Calculated properties

tetragonal rutile tin(IV) oxide, -3% strain along [001], no Poisson relaxation by DFT-LDA => computed electronic band gap 1.30 eV; vs observed: unstrained SnO2 (rutile, P42/mnm): band gap 3.5 eV
Sr3CaO4 (P-43m) by HSE06 hybrid DFT => computed electronic band gap 3.86 eV